{"compound": "H-Si(100) surface (2×1, 1 H on each dimer atom)", "system": "etch step (*Si)2(*SiH)Si(CH3) + H2O(g) → (*Si)2Si(CH3)(OH) + *SiH2 (H2O breaking the Si-Si dimer bond), 1.18 nm² surface cell", "method": "r2SCAN+rVV10", "remark": "not checked against measurements", "initial-state adsorption energy E_ad (negative for binding) [eV]": -0.21, "E_rxn (product minus isolated reactants) [eV]": -0.71}